We ran DFT-r2SCAN on melt-quenched amorphous 71TiO2·15.1HfO2·7.5Ta2O5·6.5ZrO2 (remark: a learned potential made the glass) and found that its static dielectric constant is 28.0. When amorphous Si35Se65 is calculated with r2SCAN with HSE06's shift (remark: a learned potential made the glass), the refractive index at 1550 nm is 2.153. When melt-quenched amorphous Ge15As22Te24Se39 is calculated with DFT-r2SCAN (remark: a learned potential made the glass), the static dielectric constant is 13.0. We ran r2SCAN+rVV10 on amorphous Hf44Al28Ti28 oxide (remark: a learned potential made the glass) and found that its density is 6.558 g/cm³, its Young's modulus is 144 GPa, its mean coordination of the cations is 5.78, its mean bond length is 1.999 Å and its formation energy is -3.48 eV/atom.